Q: What does r2SCAN meta-GGA give for CuAgP₂S₆ (C2/c)?
A: The nearest-neighbour bond length d(P–S) is 1.98 Å, the nearest-neighbour bond length d(Cu–S) is 2.25 Å and the nearest-neighbour bond length d(Ag–S) is 2.48 Å.

Task: estimate the r2SCAN meta-GGA result for Ag₂Mo₃O₁₂Se (P2₁/c).
Answer: nearest-neighbour bond length d(Mo–O) 1.69 Å, nearest-neighbour bond length d(Se–O) 1.71 Å and nearest-neighbour bond length d(Ag–O) 2.27 Å

Task: estimate the r2SCAN meta-GGA result for Ca2Pd4GeP3 (P-4m2).
Answer: nearest-neighbour bond length d(Pd–P) 2.34 Å, nearest-neighbour bond length d(Pd–Ge) 2.49 Å and nearest-neighbour bond length d(Ca–P) 3.15 Å

Task: estimate the r2SCAN meta-GGA result for Cr₁₃Mn₂S₂₀ (P1̄).
Answer: nearest-neighbour bond length d(Cr–S) 2.36 Å and nearest-neighbour bond length d(Mn–S) 2.47 Å

Task: estimate the r2SCAN meta-GGA result for Cu2TiSe3 (C2/m).
Answer: nearest-neighbour bond length d(Cu–Se) 2.38 Å and nearest-neighbour bond length d(Ti–Se) 2.44 Å

Q: What does r2SCAN meta-GGA give for YBe3As3 (R-3)?
A: The nearest-neighbour bond length d(Be–As) is 2.29 Å and the nearest-neighbour bond length d(Y–As) is 2.86 Å.

Task: estimate the r2SCAN+rVV10 result for K2AgSnCl8 (P-1).
Answer: nearest-neighbour bond length d(Ag–Cl) 2.37 Å, nearest-neighbour bond length d(Sn–Cl) 2.43 Å and nearest-neighbour bond length d(K–Cl) 3.01 Å

Q: What does r2SCAN+rVV10 give for La₅As₄O (I4)?
A: The nearest-neighbour bond length d(La–O) is 2.28 Å and the nearest-neighbour bond length d(La–As) is 3.01 Å.

Q: What does r2SCAN meta-GGA give for Ti₅Cs₂O₁₁ (C2/m)?
A: The nearest-neighbour bond length d(Ti–O) is 1.71 Å and the nearest-neighbour bond length d(Cs–O) is 2.93 Å.

Task: estimate the r2SCAN+U result for NaCr(SO4)2 (P-3).
Answer: nearest-neighbour bond length d(S–O) 1.45 Å, nearest-neighbour bond length d(Cr–O) 1.97 Å and nearest-neighbour bond length d(Na–O) 2.79 Å

Q: What does r2SCAN meta-GGA give for Co₂CaGeN (Cmcm)?
A: The nearest-neighbour bond length d(Co–N) is 1.74 Å, the nearest-neighbour bond length d(Co–Ge) is 2.39 Å and the nearest-neighbour bond length d(Ca–N) is 2.56 Å.

Q: What does r2SCAN meta-GGA give for PdNi₃TiHf₂As₄ (Pm)?
A: The nearest-neighbour bond length d(Ni–As) is 2.38 Å, the nearest-neighbour bond length d(Pd–As) is 2.47 Å, the nearest-neighbour bond length d(Ti–As) is 2.49 Å and the nearest-neighbour bond length d(Hf–As) is 2.69 Å.

Task: estimate the r2SCAN meta-GGA result for Pt₃Ti₂Zr₃ (P6₃/mcm).
Answer: shortest Ti–Ti distance 2.59 Å, nearest-neighbour bond length d(Ti–Pt) 2.78 Å and nearest-neighbour bond length d(Zr–Pt) 2.79 Å

Q: What does r2SCAN+U give for WCrMnO₆ (P1̄)?
A: The nearest-neighbour bond length d(W–O) is 1.86 Å, the nearest-neighbour bond length d(Mn–O) is 1.95 Å and the nearest-neighbour bond length d(Cr–O) is 1.96 Å.

Task: estimate the r2SCAN meta-GGA result for Sr2Pd6Si (R-3m).
Answer: nearest-neighbour bond length d(Pd–Si) 2.39 Å and nearest-neighbour bond length d(Sr–Pd) 3.01 Å

Task: estimate the r2SCAN meta-GGA result for AlAu₂Y₆ (Immm).
Answer: shortest Au–Au distance 2.83 Å, nearest-neighbour bond length d(Y–Au) 2.84 Å and nearest-neighbour bond length d(Y–Al) 3.14 Å

Task: estimate the r2SCAN meta-GGA result for CeTlCsF₆ (P312).
Answer: nearest-neighbour bond length d(Ce–F) 2.17 Å, nearest-neighbour bond length d(Tl–F) 2.77 Å and nearest-neighbour bond length d(Cs–F) 3.03 Å

Q: What does r2SCAN+U give for U₃Cs₄Si₄O₁₇ (Cm)?
A: The nearest-neighbour bond length d(Si–O) is 1.62 Å, the nearest-neighbour bond length d(U–O) is 2.00 Å and the nearest-neighbour bond length d(Cs–O) is 3.00 Å.

Q: What does r2SCAN meta-GGA give for BiKRbO₃ (C2/c)?
A: The nearest-neighbour bond length d(Bi–O) is 2.07 Å, the nearest-neighbour bond length d(K–O) is 2.55 Å and the nearest-neighbour bond length d(Rb–O) is 3.13 Å.

Q: What does r2SCAN meta-GGA give for Al₆Cu₂Pt (Immm)?
A: The nearest-neighbour bond length d(Cu–Al) is 2.49 Å and the nearest-neighbour bond length d(Pt–Al) is 2.53 Å.

Task: estimate the r2SCAN+rVV10 result for C₇H₆NNaO₃S₂ (P2₁2₁2₁).
Answer: nearest-neighbour bond length d(O–H) 0.97 Å, nearest-neighbour bond length d(C–H) 1.08 Å, nearest-neighbour bond length d(C–N) 1.34 Å, shortest C–C distance 1.38 Å, nearest-neighbour bond length d(O–S) 1.45 Å and nearest-neighbour bond length d(C–S) 1.68 Å

Q: What does r2SCAN meta-GGA give for ScAu4Al3 (R-3m)?
A: The nearest-neighbour bond length d(Au–Al) is 2.61 Å and the nearest-neighbour bond length d(Sc–Au) is 2.90 Å.

Task: estimate the r2SCAN+rVV10 result for NbTa₂Te₆ (C2/m).
Answer: nearest-neighbour bond length d(Ta–Te) 2.67 Å and nearest-neighbour bond length d(Nb–Te) 2.83 Å

Task: estimate the r2SCAN+U result for Mn5Si4O14 (P-1).
Answer: nearest-neighbour bond length d(Si–O) 1.60 Å and nearest-neighbour bond length d(Mn–O) 1.87 Å

Task: estimate the r2SCAN+rVV10 result for Pb₃CsCl₇ (C2/m).
Answer: nearest-neighbour bond length d(Pb–Cl) 2.85 Å and nearest-neighbour bond length d(Cs–Cl) 3.33 Å

Q: What does r2SCAN meta-GGA give for AcZnSbO5 (C2/c)?
A: The nearest-neighbour bond length d(Zn–O) is 1.94 Å, the nearest-neighbour bond length d(Sb–O) is 1.96 Å and the nearest-neighbour bond length d(Ac–O) is 2.56 Å.

Task: estimate the r2SCAN+rVV10 result for Cd₂Ba₂As₃ (C2/m).
Answer: shortest As–As distance 2.49 Å, nearest-neighbour bond length d(Cd–As) 2.72 Å and nearest-neighbour bond length d(Ba–As) 3.25 Å

Q: What does r2SCAN+U give for CuSrF₄ (I4₁/a)?
A: The nearest-neighbour bond length d(Cu–F) is 1.89 Å and the nearest-neighbour bond length d(Sr–F) is 2.45 Å.

Task: estimate the r2SCAN+rVV10 result for Bi₂Au₄Sr₃ (C2/m).
Answer: shortest Au–Au distance 2.69 Å, nearest-neighbour bond length d(Au–Bi) 2.80 Å and nearest-neighbour bond length d(Sr–Au) 3.38 Å

Task: estimate the r2SCAN meta-GGA result for Ga₄NiTb (Cmcm).
Answer: nearest-neighbour bond length d(Ni–Ga) 2.31 Å, shortest Ga–Ga distance 2.58 Å and nearest-neighbour bond length d(Tb–Ga) 2.89 Å

Q: What does r2SCAN meta-GGA give for HfAc₃Rb₃O₈ (R3̄m)?
A: The nearest-neighbour bond length d(Hf–O) is 2.15 Å, the nearest-neighbour bond length d(Ac–O) is 2.48 Å and the nearest-neighbour bond length d(Rb–O) is 2.97 Å.

Task: estimate the r2SCAN meta-GGA result for MoPuN₃ (P2₁/m).
Answer: nearest-neighbour bond length d(Mo–N) 1.80 Å and nearest-neighbour bond length d(Pu–N) 2.29 Å